First-principles data

L10 GaMn by r²SCAN → volume 14.1 Å³/atom
GeSn2Sr5 [Ima2] by r²SCAN → net magnetic moment 0.00 μB/atom
GeSb2Se7 [P1] by r²SCAN+rVV10 → net magnetic moment 0.00 μB/atom
InO4Ru [Cmmm] by r²SCAN → formation energy -1.33 eV/atom
Se2Ti [P-31m] by r²SCAN+rVV10 → net magnetic moment 0.00 μB/atom
BeO2Sr (10-10) surface [P3_121] by r²SCAN → surface energy 1.02 J/m2
SrZn2Te2O7 [C2] by r²SCAN → volume 15.7 Å³/atom
RbPO3 [P21/c] by r²SCAN → shear modulus 15 GPa, Young's modulus 38 GPa
Cr3Mn2 (101) surface [P-42_1m] by r²SCAN+rVV10 → surface energy 2.17 J/m2
Ge2HfN5Y [P-42m] by r²SCAN → volume 12.7 Å³/atom
AlFeGa2 [P6_3/mmc] by r²SCAN → largest atomic moment 1.35 μB, magnetisation 0.00 T, size of the spin polarisation at Fermi level 0.00 %, lead of parallel spins over the best other order -46 meV per magnetic atom
TiSi2O5 [P1] by r²SCAN → density 2.89 g/cm³, energy above competing phases 71 meV/atom, cohesive energy 6.44 eV/atom, states at Fermi level 0.03 per eV per atom
Bi3NiO6 [P-1] by r²SCAN+U+rVV10 → volume 14.0 Å³/atom
Sr2C [Fm-3m] by r²SCAN → volume 25.3 Å³/atom
PdRh2Si3 [P2_12_12_1] by r²SCAN → formation energy -0.77 eV/atom
SrCrTiO6 [P-1] by r²SCAN → volume 14.4 Å³/atom
Cs3K2Al3TiF18 [Cm] by r²SCAN → volume 19.4 Å³/atom
PTi [I4_1md] by r²SCAN+rVV10 → formation energy -1.15 eV/atom; vs measured: PTi (P63/mmc): formation enthalpy -282.8 kJ/mol (298 K)
GeY4 [P-42_1c] by r²SCAN → formation energy -0.35 eV/atom
F2Sr [P-62m] by HSE → calculated band gap 9.04 eV
BeF30Mg4Si5 [R-3] by G0W0 with the Bethe-Salpeter equation (from r²SCAN) → calculated optical gap by G0W0 and the Bethe-Salpeter equation 12.12 eV, calculated binding energy of the exciton that the optical gap counts 1.52 eV
mullite-type Bi2Fe4O9 by r²SCAN → calculated band gap 1.63 eV; vs measured: optical gap 2.13 eV (mullite-type, powder, direct transition, calcined above 873 K, diffuse reflectance)
B2W [Pnma] by r²SCAN → density 12.20 g/cm³, energy above competing phases 188 meV/atom, cohesive energy 6.96 eV/atom, states at Fermi level 0.14 per eV per atom; vs measured: B2W (hexagonal): density 12.75 g/cm³
Ir2O5 [C2/c] by r²SCAN+rVV10 → largest atomic moment 0.26 μB, magnetisation 0.00 T, size of the spin polarisation at Fermi level 0.00 %, lead of parallel spins over the best other order -14 meV per magnetic atom
AgZn2InSe4 [P-3m1] by HSEsol → volume 23.2 Å³/atom
Cu7Fe10O24Tc [C2/m] by r²SCAN → shear modulus 61 GPa, Young's modulus 165 GPa
NdMn2Si2 [I4/mmm], (103) surface by r²SCAN → surface energy 1.24 J/m2
Ni2O7V2 [C2/c] by HSE → calculated band gap 3.83 eV
Hf3N3Y [P2/m] by r²SCAN → density 11.28 g/cm³, cohesive energy 7.04 eV/atom, states at Fermi level 0.26 per eV per atom
Fe4PS3 [P4mm] by r²SCAN → net magnetic moment 0.00 μB/atom
Sc3WN5 [C2/c] by r²SCAN → net magnetic moment 0.00 μB/atom
AlMgN4NbW [P3m1] by r²SCAN → bulk modulus 260 GPa